DFT results

a-Al2O3 with a surface OH coverage of 7.2 per nm², H2O adsorbed on a full inhibitor layer of butylphosphonic acid (bound by BuPO3H2 + OH* → PC4H10O3* + H2O; 5.4 per nm²), 1.11 nm² supercell, gas pressure 10 Pa / transition-state theory on optB88-vdW//r²SCAN+rVV10 (remark: r2SCAN+rVV10 missed its lab check on layers' densities and losses; one patch of a glass that a learned potential made; the reference surface relaxed to a lower form; the slab has a lower form) / log10 of the equilibrium fractional coverage by the intact molecule, ignoring reactions (250 °C) -8.7
clean Ru(0001), bis(1-dimethylamino-2-propoxo)copper adsorbed, 1.57 nm² supercell, gas pressure 10 Pa / transition-state theory on r²SCAN+rVV10 (remark: the adsorbed molecule has a nearly broken bond) / log10 of the equilibrium fractional coverage by the intact molecule, ignoring reactions (250 °C) 0.0
clean TiN(100) surface, Mo(CO)6 adsorbed on a full inhibitor layer of diethyl sulfide (bound by Et2S → C2H5S* + C2H5*; 2.2 per nm²), less one molecule per cell,, 1.78 nm² supercell, gas pressure 10 Pa / transition-state theory on rev-vdW-DF2//r²SCAN+rVV10 (remark: not checked against measurements; the inhibitors move aside, over an unknown barrier; with estimated vibrations) / log10 of the equilibrium fractional coverage by the intact molecule, ignoring reactions (250 °C) -7.2
clean W(110), dicarbonyl(methylcyclopentadienyl)(nitrosyl)molybdenum adsorbed on a full inhibitor layer of aniline (bound by aniline → C6H6N* + ½ H2; 2.7 per nm²), less one molecule per cell,, 1.48 nm² supercell, gas pressure 10 Pa / transition-state theory on r²SCAN+rVV10 (remark: not checked against measurements; with estimated vibrations) / log10 of the equilibrium fractional coverage by the intact molecule, ignoring reactions (250 °C) -6.2
a-SiO2 with a surface OH coverage of 4.1 per nm², tris(methylcyclopentadienyl)yttrium adsorbed, 1.45 nm² supercell, gas pressure 10 Pa / transition-state theory on HSE06-D3(BJ)//r²SCAN+rVV10 (remark: not checked against measurements; one patch of a glass that a learned potential made; the slab has a lower form) / log10 of the equilibrium fractional coverage by the intact molecule, ignoring reactions (250 °C) -2.8
amorphous WO3 with 4.1 OH per nm² (a model of tungsten's native oxide), carrying the product of O-H* + Mo(NtBu)2(NMe2)2 → O-Mo(NtBu)2(NMe2)* + HNMe2, H2 adsorbed, 1.46 nm² supercell, gas pressure 10 Pa / transition-state theory on HSE06-D3(BJ)//r²SCAN+rVV10 (remark: not checked against measurements; one patch of a glass that a learned potential made; the precursor's own reaction is doubtful) / log10 of the equilibrium fractional coverage by the intact molecule, ignoring reactions (250 °C) -8.2
bare β-Mo2N(001), HfCl4 adsorbed, 1.44 nm² supercell, gas pressure 10 Pa / transition-state theory on optB88-vdW//r²SCAN+rVV10 (remark: not checked against measurements; its electronic state is in doubt; r2SCAN+rVV10's magnetism here may be an artefact; the slab has a lower form) / log10 of the equilibrium fractional coverage by the intact molecule, ignoring reactions (250 °C) 0.0
hydroxylated rutile SnO2 (110) slab with 4.7 terminal OH/nm² and 4.7 bridging OH/nm², bis(ethylcyclopentadienyl)ruthenium adsorbed, 1.29 nm² supercell, gas pressure 10 Pa / transition-state theory on optB88-vdW//r²SCAN+rVV10 (remark: not checked against measurements; an electron probably moves on adsorption; sensitive to the slab's thickness) / log10 of the equilibrium fractional coverage by the intact molecule, ignoring reactions (250 °C) -2.9
clean Cu(111), bis(cyclopentadienyl)dimethylhafnium adsorbed on a full inhibitor layer of butanethiol (bound by BuSH → C4H9S* + ½ H2; 6.1 per nm²), 1.48 nm² supercell, gas pressure 10 Pa / transition-state theory on optB88-vdW//r²SCAN+rVV10 (remark: not checked against measurements; with estimated vibrations) / log10 of the equilibrium fractional coverage by the intact molecule, ignoring reactions (250 °C) -8.7
GaN(0001), with OH on three in four of the top Ga atoms and H2O on the rest, tetrakis(dimethylamido)hafnium adsorbed, 1.05 nm² cell, gas at 10 Pa / transition-state theory on HSE06-D3(BJ)//r²SCAN+rVV10 (remark: not checked against measurements; a lower, reacted state exists; the polar slab has an unscreened field; the slab has a lower form) / log10 of the equilibrium fractional coverage by the intact molecule, ignoring reactions (250 °C) -9.8
disordered RuO2/Ru(0001) with 3.8 OH nm⁻², a stand-in for ruthenium's native oxide, tricarbonyl(trimethylenemethane)ruthenium adsorbed on a full inhibitor layer of butylphosphonic acid (bound by BuPO3H2 + OH* → PC4H10O3* + H2O; 3.8 per nm²), 1.57 nm² supercell, gas pressure 10 Pa / transition-state theory on r²SCAN+rVV10 (remark: not checked against measurements; one patch of a glass that a learned potential made; with estimated vibrations) / log10 of the equilibrium fractional coverage by the intact molecule, ignoring reactions (250 °C) -7.5
hydroxylated monoclinic ZrO2(-111) slab with 4.5 bridging OH groups per square nanometre, bearing the O-H* + MoO2Br2 → O-MoO2Br* + HBr product, H2 adsorbed, 1.33 nm² supercell, gas pressure 10 Pa / transition-state theory on HSE06-D3(BJ)//r²SCAN+rVV10 (remark: not checked against measurements) / log10 of the equilibrium fractional coverage by the intact molecule, ignoring reactions (250 °C) -7.7
hydroxylated w-ZnO(0001) with 5.6 bridging OH nm⁻², MoCl5 adsorbed on a full inhibitor layer of (dimethylamino)trimethylsilane (bound by SiMe3(NMe2) + H* → SiC3H9* + C2H7N; 2.8 per nm²), 1.44 nm² supercell, gas pressure 10 Pa / transition-state theory on HSE06-D3(BJ)//r²SCAN+rVV10 (remark: not checked against measurements; its electronic state is in doubt; the polar slab has an unscreened field; with estimated vibrations) / log10 of the equilibrium fractional coverage by the intact molecule, ignoring reactions (400 °C) -10.8
a-InGaZnO4 with a surface OH coverage of 6.9 per nm², bis(cyclopentadienyl)ruthenium adsorbed, 1.16 nm² supercell, gas pressure 10 Pa / transition-state theory on r²SCAN+rVV10 (remark: not checked against measurements; one patch of a glass that a learned potential made; the slab has a lower form) / log10 of the equilibrium fractional coverage by the intact molecule, ignoring reactions (250 °C) -3.7
bare Ir(111), MoCl5 adsorbed on a full inhibitor layer of (dimethylamino)trimethylsilane (bound by SiMe3(NMe2) → SiC5H14N* + ½ H2; 1.9 per nm²), 1.59 nm² cell, gas at 10 Pa / transition-state theory on rev-vdW-DF2//r²SCAN+rVV10 (remark: not checked against measurements; it binds more strongly between the inhibitors; the adsorbed precursor is ionized, so this holds only at about one per cell; with estimated vibrations) / log10 of the equilibrium fractional coverage by the intact molecule, ignoring reactions (400 °C) -3.8
clean Pt(111), HfCl4 adsorbed on a full inhibitor layer of trimethoxy(propyl)silane (bound by Si(nPr)(OMe)3 → SiC6H15O3* + ½ H2; 1.8 per nm²), 1.67 nm² supercell, gas pressure 10 Pa / transition-state theory on rev-vdW-DF2//r²SCAN+rVV10 (remark: not checked against measurements; with estimated vibrations) / log10 of the equilibrium fractional coverage by the intact molecule, ignoring reactions (250 °C) -2.8
Si(100)(2×1) saturated with one OH/H pair per dimer (all OH on one side of the row), tetrakis(dimethylamido)hafnium adsorbed on a full inhibitor layer of (dimethylamino)trimethylsilane (bound by SiMe3(NMe2) + H* → SiC3H9* + C2H7N; 3.4 per nm²), 1.18 nm² supercell, gas pressure 10 Pa / transition-state theory on r²SCAN+rVV10 (remark: not checked against measurements; with estimated vibrations) / log10 of the equilibrium fractional coverage by the intact molecule, ignoring reactions (250 °C) -10.5
Mo(110), with half a layer of O in threefold hollows (2×1), bis(ethylcyclopentadienyl)ruthenium adsorbed, 1.12 nm² cell, gas at 10 Pa / transition-state theory on optB88-vdW//r²SCAN+rVV10 (remark: not checked against measurements) / log10 of the equilibrium fractional coverage by the intact molecule, ignoring reactions (250 °C) -2.8
a-HfO2 with a surface OH coverage of 6.7 per nm², ZrCl4 adsorbed on a full inhibitor layer of aniline (bound by aniline + OH* → C6H6N* + H2O; 4.2 per nm²), 1.19 nm² supercell, gas pressure 10 Pa / transition-state theory on optB88-vdW//r²SCAN+rVV10 (remark: not checked against measurements; one patch of a glass that a learned potential made; with estimated vibrations) / log10 of the equilibrium fractional coverage by the intact molecule, ignoring reactions (250 °C) -7.9
amorphous Si3N4 with 4.3 NH2 and 4.3 NH per nm², bis(ethylcyclopentadienyl)ruthenium adsorbed on a full inhibitor layer of pinacolborane (bound by HBpin + H* → BC6H12O2* + H2; 1.7 per nm²), less one molecule per cell,, 1.16 nm² cell, gas at 10 Pa / transition-state theory on ωB97M-V//r²SCAN+rVV10 (remark: not checked against measurements; one patch of a glass that a learned potential made; the slab has a lower form; with estimated vibrations) / log10 of the equilibrium fractional coverage by the intact molecule, ignoring reactions (250 °C) -2.7
Mo(C6H6)2-dosed a-Ta2O5, 4.7 OH/nm², i.e. O-H* + Mo(C6H6)2 → O-Mo(C6H6)(C6H6·H)*, H2 adsorbed, 1.27 nm² supercell, gas pressure 10 Pa / transition-state theory on r²SCAN+rVV10 (remark: not checked against measurements; one patch of a glass that a learned potential made; the slab has a lower form) / log10 of the equilibrium fractional coverage by the intact molecule, ignoring reactions (250 °C) -7.5
H-terminated Si0.5Ge0.5(100)-(2×1) (one H per dimer atom), (cyclopentadienyl)tris(dimethylamido)hafnium adsorbed, 1.22 nm² supercell, gas pressure 10 Pa / transition-state theory on optB88-vdW//r²SCAN+rVV10 (remark: not checked against measurements; one random arrangement of the alloy) / log10 of the equilibrium fractional coverage by the intact molecule, ignoring reactions (250 °C) -7.5
model native oxide of Mo (amorphous MoO3, 4.1 OH per nm²) bearing O-MoF5* from O-H* + MoF6 → O-MoF5* + HF, H2 adsorbed, 1.46 nm² supercell, gas pressure 10 Pa / transition-state theory on optB88-vdW//r²SCAN+rVV10 (remark: not checked against measurements; one patch of a glass that a learned potential made; the precursor's own reaction is doubtful) / log10 of the equilibrium fractional coverage by the intact molecule, ignoring reactions (250 °C) -7.1